First-principles data

According to r2SCAN+rVV10//rev-vdW-DF2, N adatom on Rh(111) with 1.9 MeCp per nm² preadsorbed (cell cross-section 1.57 nm^2) (remark: the same calculation in rev-vdW-DF2 missed its lab check on clean surfaces; the slab's lower magnetic state isn't used) has an E_f (vs. NH3(g), H2(g)) of 0.37 eV.